First-principles data

C16H19NO4 [P2_1, #4] by HSE06 => calculated bandgap energy 3.89 eV
VSbO2Cl [P2_1/m, #11] by HSE06 => calculated bandgap energy 2.18 eV
In3SbS2 [Pmn2_1, #31] by HSE06 => calculated bandgap energy 0.00 eV
Au3Ir2Zr3 [P-62m, #189] by r2SCAN => calculated bandgap energy 0.00 eV
CoFe3As8 [P2/m, #10] by HSE06 => calculated bandgap energy 0.00 eV
Au2MgO4 [I4_1/a, #88] by HSE06 => calculated bandgap energy 2.95 eV
Ba2PF [P3m1, #156] by r²SCAN+rVV10 => calculated bandgap energy 1.29 eV
C12H12F5NO4Ti [P-1] by HSE06 => calculated bandgap energy 4.12 eV